Computed values

- Si2GeN4 (010) surface [P21/m], film thickness 5.9 Å: MACE-MPA-0 (machine-learned potential) γ_surf 2.20 J/m^2